First-principles data

AlGa2PAs2 (space group C2/m)
functional: LDA
remark: doubtful: it includes the strain energy of another functional's geometry
formation energy referenced to the Immm phases of Al3PAs2 and Ga3PAs2: 11.00 meV per atom